* bare (0001) surface of β-Si3N4 in a reconstructed form, one impact of a neutral 5 eV H atom, at normal incidence, lateral offsets 1.78 Å from N (0.8 Å down from the top) and 0.46 Å from Si (1.9 Å down from the top), surface at 0 K: PBEsol molecular dynamics (remark: not checked against measurements; one trajectory, not a mean) largest depth attained by H along the inward normal from the uppermost host atom (negative above it) 0.95 angstrom, maximum energy imparted to any substrate atom 0.23 eV